Formula, System, Functional, Remark, Result
homogeneous gas reaction in which Si(CH2CH3)2(CH3)2 and Zn(C2H5)2 swap ligands to yield Si(CH2CH3)3(CH3) and Zn(C2H5)(CH3), -, r2SCAN-D4//ωB97X-D3(BJ), not checked against measurements, enthalpy barrier at 298 K with respect to the free reactants on the singlet potential energy surface 196.5 kJ/mol
the gas-phase abstraction Ti(CH3CH(CH3)O)4 + OH → Ti(CH3CH(CH2)O)(CH3CH(CH3)O)3 + H2O, -, ωB97M-V//ωB97X-D3(BJ), this method missed its lab check on activation energies, activation enthalpy at 298 K relative to the separated reactants on the doublet surface -20.8 kJ/mol
Al(CH3CH(CH3)O)(CH3)(OH)(g) + H2O(g) → Al(CH3CH(CH3)O)(OH)2(g) + CH4(g), -, r2SCAN-D4//ωB97X-D3(BJ), the same calculation in ωB97M-V missed its lab check on activation energies, enthalpy barrier at 298 K with respect to the free reactants on the singlet potential energy surface -22.6 kJ/mol
the gas-phase abstraction Hf(N(CH3)2)3Cp + H → Hf(CH3NCH2)(N(CH3)2)2Cp + H2, -, ωB97M-V//ωB97X-D3(BJ), this method missed its lab check on activation energies, activation enthalpy at 298 K relative to the separated reactants on the doublet surface 6.9 kJ/mol
WBr5 + N2H4 → W(NH2NH)Br4 + HBr (gas-phase protonolysis), -, PBE0-D3(BJ)//ωB97X-D3(BJ), the same calculation in ωB97M-V missed its lab check on activation energies; strong spin-orbit coupling is left out, activation enthalpy at 298 K relative to the separated reactants on the doublet surface -29.3 kJ/mol
protolysis SiH3N(CH3)2 + CH3CH2OH → SiH2(N(CH3)2)(OCH2CH3) + H2 (gas phase), -, PBE0-D3(BJ)//ωB97X-D3(BJ), the same calculation in ωB97M-V missed its lab check on activation energies, enthalpy barrier at 298 K with respect to the free reactants on the singlet potential energy surface 98.9 kJ/mol
gas-phase oxidative addition of SiH2Cl2 to the Ir amidinate Ir(Me-amd)(CO)2 to give Ir(Me-amd)(SiH2Cl)Cl(CO)2, "Me-amd: N,N'-dimethylacetamidinate", ωB97M-V//ωB97X-D3(BJ), this method missed its lab check on activation energies, enthalpy barrier at 298 K with respect to the free reactants on the singlet potential energy surface 66.6 kJ/mol
the gas-phase protolysis BH(CH3)2 + H2 → BH2CH3 + CH4, -, ωB97M-V//ωB97X-D3(BJ), this method missed its lab check on activation energies, enthalpy barrier at 298 K with respect to the free reactants on the singlet potential energy surface 99.9 kJ/mol
gas-phase reaction Hf(MeCp)2(CH3)2 + Si(NH2)4 → Hf(MeCp)(CH3)2(NH2) + Si(NH2)3(cyclo[C(CH3)CHCHCHCH]), second reactant: a molecular model of an amino group; surface modeled: silicon nitride, PW6B95-D3(BJ)//ωB97X-D3(BJ), "not checked against measurements; another of the model's groups binds in the highest saddle, which may lie too low", enthalpy barrier at 298 K with respect to the free reactants on the singlet potential energy surface 166.9 kJ/mol
gas-phase silylation Sc(Me-amd)Cp2 + Si2H6 → Sc(SiH3)Cp2 + SiH3N(C(CH3)(NCH3))(CH3), "Me-amd: N,N'-dimethylacetamidinate", PBE0-D3(BJ)//ωB97X-D3(BJ), "not checked against measurements; the saddle lies below the separated products; part of the path wasn't followed, so the barrier may be higher", enthalpy barrier at 298 K with respect to the free reactants on the singlet potential energy surface 75.9 kJ/mol
gas-phase abstraction Cu(Me-amd) + Cl → Cu(CH3NC(CH3)NCH2) + HCl, "Me-amd: N,N'-dimethylacetamidinate", PW6B95-D3(BJ)//ωB97X-D3(BJ), the same calculation in ωB97M-V missed its lab check on activation energies; the saddle lies below the separated products, activation enthalpy at 298 K relative to the separated reactants on the doublet surface -141.8 kJ/mol
the gas-phase protolysis Ta(OH)3Cl2 + H2O → Ta(OH)4Cl + HCl, -, CCSD(T)//ωB97X-D3(BJ), "the same calculation in ωB97M-V missed its lab check on activation energies; the saddle lies below the separated products; its basis overbinds saddles with such heavy atoms, so the barrier is probably too low", enthalpy barrier at 298 K with respect to the free reactants on the singlet potential energy surface 3.8 kJ/mol